Calculated properties

formula & system & method & new Te-As bond length in the product [angstrom] & new C-Al bond length in the product [angstrom] \\
\hline
clean (110)-oriented AlAs surface & reaction Te(C2H5)2(g) → TeC2H5* + C2H5* (dissociative adsorption; TeC2H5 goes to the As atom and C2H5 to the Al atom) at two bonded surface atoms (bare Al and bare As), 1.36 nm² surface cell & r2SCAN+rVV10 & 2.63 & 1.97 \\